First-principles data

| crystal | system | functional | remark | result |
|---|---|---|---|---|
| Y_Hf at the 180° domain wall on (010) in polar orthorhombic Hf<sub>0.5</sub>Zr<sub>0.5</sub>O<sub>2</sub> (space group Pca2_1) | same tetragonal pattern in both domains, no polar-layer offset, cation species alternating by plane along [001], defect charge -1, site (0, 0, 0) of the nonpolar parent cell, wall area per defect 53 Å², wall moving by the shift-inside path (O stays within its cation tetrahedron) | PBEsol on r2SCAN+rVV10 geometries | not checked against measurements; uncorrected for its images' field, which can attract the wall | overall energy barrier for the domain wall to pass the defect, easier direction 0.313 eV; ΔE<sub>barrier</sub> for the DW to pass the defect, overall, harder direction 0.422 eV |
| Al in place of Hf paired with a vacancy of O at the 180° domain wall on (100) in polar orthorhombic (Pca21) HfO2 | with the tetragonal pattern kept and the polar layers in register, charge +1, defect at (0, 0, 0) and (0.25, -0.25, 0.25) of the non-polar parent's cell, 3-fold O site, one defect per 51 Å² of wall, wall moving with oxygen staying in its cation tetrahedron | LDA on r2SCAN+rVV10 geometries | not checked against measurements; the wall slides freely from some places; the fixed cell favours places midway through a step; depends on the cell's width; a well on the path isn't counted; uncorrected for its images' field, which can attract the wall | overall energy barrier for the domain wall to pass the defect, easier direction 0.566 eV; ΔE<sub>barrier</sub> for the DW to pass the defect, overall, harder direction 1.282 eV |
| Y substituting for Zr paired with an O vacancy at the 180° domain wall on (100) in polar orthorhombic (Pca2₁) ZrO<sub>2</sub> | with the tetragonal pattern reversed and the polar layers in register, charge +1, defect at (0, 0, 0) and (0.25, -0.25, -0.25) of the non-polar parent's cell, 3-fold O site, one defect per 51 Å² of wall, wall moving with oxygen crossing the cation plane | r2SCAN+rVV10 | not checked against measurements; the wall slides freely from some places; a well on the path isn't counted; uncorrected for its images' field, which can attract the wall | overall energy barrier for the domain wall to pass the defect, easier direction 1.003 eV; ΔE<sub>barrier</sub> for the DW to pass the defect, overall, harder direction 1.163 eV |
| two Sc atoms substituting for Al, paired, at the 180° domain wall on (10-10) in wurtzite AlN | zigzag IDB*, defect charge 0 e, positions (0.333, 0.667, 0) and (-0.667, -0.333, 0) in fractions of the non-polar parent unit cell, 1 defect/185 Å² of domain wall, wall constrained to stay flat while moving | r2SCAN+rVV10 | not checked against measurements | overall energy barrier for the domain wall to pass the defect, easier direction 6.108 eV; ΔE<sub>barrier</sub> for the DW to pass the defect, overall, harder direction 6.110 eV; total barrier to moving the same area of domain wall with no defect present 6.034 eV |